First-principles data

HSE06 on r2SCAN geometries predicts that an O atom (bonded to 1 In, 1 Ga and 2 Zn; 2.44 Å from the defect) at an O vacancy (charge 0; the missing O was bonded to 2 In, 1 Ga and 1 Zn; nearest metals Ga at 1.4 Å, Zn at 1.6 Å, In at 2.5 Å, In at 2.9 Å and Ga at 3.1 Å) in low-density a-InGaZnO4 (ρ = 5.53 g/cm³) (remark: such values missed their lab check; a learned potential made the glass; the sign means little, as η is near 1) has a ¹⁷O quadrupolar coupling constant C_Q of 2.67 MHz.